DFT results

Task: estimate the r2SCAN ΔSCF result for an In atom (neighbours O at 2.03, 2.07, 2.20 and 2.21 Å; H at 1.86 Å; nearest metal Ga at 3.10 Å; 1.86 Å from the defect) at interstitial H (charge -1; as H on metal; nearest metals In at 1.9 Å, In at 2.2 Å, In at 2.7 Å, In at 2.8 Å and Ga at 2.9 Å) in amorphous mixed oxide of indium, gallium and zinc in the atomic proportions 3:2:1 (remark: not checked against measurements; a learned potential made the glass; usually not the lowest form at this charge; without the cell's charged background, about 0.2 eV higher per unit of positive charge).
Answer: In 3d core-level shift (CLS) from the mean In binding energy in the pristine film -0.14 eV